First-principles data

## HfO2 (space group Pca21), (Zr(Hf) + H(i)) complex, charge +1, C1 symmetry
HSE06 at r²SCAN's lattice results
bond length H-O (at the defect): 0.970 Å
distance H···O (to the nearest acceptor that the defect's H faces): 1.977 Å

## hexagonal La2O3, (Hf(La) + H(i)) complex, charge +2, C1 symmetry
PBEsol at r²SCAN's lattice results
bond length H-O (at the defect): 1.012 Å
distance H···O (to the nearest acceptor that the defect's H faces): 1.619 Å